Gd2Bi2S3O3 in Cm | MACE-MPA-0 (machine-learned potential) (remark: doubtful: the cell and its end members may not have kept one structure) | energy of mixing from GdBiO3 and GdBiS3 in the Cm structure: -44.19 meV/atom